With r2SCAN+rVV10, we obtain for the band of the bend of OH bonded to Si (mixed with the Si-O stretch of OH bonded to Si; motion of the slab's own bonds; the 4th highest in wavenumber of 6 such; one mode per cell) at the reacting site before the step Si-O-H* + HfCl4 → Si-O-HfCl3* + HCl (earlier: SiCl4 binds at O-H and loses Cl as HCl, then H2O replaces the grafted group's Cl with OH, releasing HCl (three times)) on α-cristobalite SiO2(101) slab bearing 4.9 single silanols (≡Si-OH) per square nanometer of surface (1.6 nm² surface cell) (remark: not checked against measurements) an infrared intensity (per cell, field normal to the surface) of 0.3 km/mol.